Computed values

one-shot HSE06 on r²SCAN+rVV10 orbitals and geometries gives a substrate-free HfO$_{2}$ film 6 cation layers thick, cut parallel to the (110) plane of the tetragonal P42/nmc crystal (2 adsorbed H$_{2}$O per face per 26 Å² surface unit cell, indices based on a 3.6 × 3.6 × 5.2 Å unit cell) (remark: the same calculation in r2SCAN+rVV10 missed its lab check; it may have no barrier to the lower form; the bare film was held to its symmetry; only metastable) an energy change from the bare film (per H2O taken up, negative if favorable) of -1.624 eV.
r²SCAN+rVV10 gives free-standing ZrO$_{2}$(111) (cubic P$\bar{4}$3m parent phase, thickness of 5 cation layers) (surface loading of 1 HF for every 45 Å² of each face) (remark: not checked against measurements; the film left that phase as it relaxed, and what it became depends on the search; the bare film was held to its symmetry) an energy change from the bare film (per HF taken up, negative if favorable) of -2.444 eV.
HSE06 on r²SCAN+rVV10 geometries predicts that free-standing wz-GaN(0001) (bulk space group P6_3mc, thickness of 2 cation layers) (2×2 cell, with 1 × (N³⁻ added on the positive face and N³⁻ taken off on the negative face) per 35 Å² cell, faces named by its polarization as cut) (remark: not checked against measurements; the film left that phase as it relaxed, and what it became depends on the search; the phase may yet survive in DFT; rough, as the bare film leaves this phase) has an energy change from the bare film (per pair of charges put on the faces, negative if favorable) of 4.683 eV.
HSE06 on r²SCAN+rVV10 geometries gives a substrate-free Hf$_{0.5}$Zr$_{0.5}$O$_{2}$ film 8 cation layers thick, cut parallel to the (112) plane of the tetragonal P42/nmc crystal (indexed with a = 3.6 Å, b = 3.6 Å, c = 5.2 Å, alternating Hf/Zr layers, coverage of 1 HF per 37 Å² surface cell on each side) (remark: not checked against measurements; it may have no barrier to the lower form; rough, as the bare film leaves this phase; only metastable) an energy change from the bare film (per HF taken up, negative if favorable) of -2.407 eV.